DFT results

Calculations on Ta5CN4 (R-3m) with LDA (VWN) yield a calculated band gap of 0.00 eV.
With DFT-r2SCAN, we obtain for ScZn2SbO6 (R3) a mean electron effective mass of 0.34 m_e.
Calculations on the Hf-Ni-Rh compound Hf3NiRh2 (P4/mmm) with DFT-r2SCAN yield a density of states within about 0.2 eV of the Fermi level of 0.872 states/eV per atom.
Calculations on the Ba-Au-Ag compound BaAuAg (C2/m) with DFT-PBEsol yield a calculated band gap of 0.00 eV.
Calculations on Y3Rh2ZnIn3 (P-62m) with PET-OMAD-S (machine-learned potential) yield a lowest optical phonon at the zone centre (negative if imaginary) of 83.35 cm⁻¹.
Calculations on MgCoC4N4Se4 (I-4) with MACE-MPA-0 (machine-learned potential) yield a volume of 24.1 Å³/atom.
Calculations on the Yb-Fe-In compound YbFeIn2 (Cmcm) with PBEsol+SOC (remark: 4f moments left out) yield a density of states within about 0.2 eV of the Fermi level of 0.880 states/eV per atom, a largest spin moment on one atom of 2.355 μB and a largest orbital moment on one atom, in size of 0.111 μB.
Calculations on Co2NiAl5 (R-3m) (at 1.5 GPa) with DFT-PBEsol yield a lattice constant a of 2.695 Å, a lattice constant c of 51.02 Å, a density of 4.834 g/cm³, a mean distance to the nearest neighbour of 2.534 Å, a shortest distance from Co to its first shell of neighbours of 2.430 Å and a longest distance from Co to its first shell of neighbours of 2.695 Å.
Calculations on Nb2Mo2Cr6CoNi (P2/m) with MACE-MPA-0 (machine-learned potential) yield a formation energy of -0.02 eV/atom.
With HSE06+BSE, we obtain for C4H10N4O2 (P21/c) (+1.8% shear strain between [010] and [001]) a binding energy of the lowest direct exciton of 1.429 eV, an energy of the lowest bright exciton of 4.890 eV and a refractive index at 589 nm with excitons of 1.762.
Calculations on LaMn7O12 (Im-3) with DFT-HSE06 yield a calculated band gap of 0.00 eV.
With MACE-MPA-0 (machine-learned potential), we obtain for the cobalt nickel silicide Co5NiSi6 (C2/m) (remark: without LO-TO splitting) a highest zone-center phonon frequency of 397 cm-1.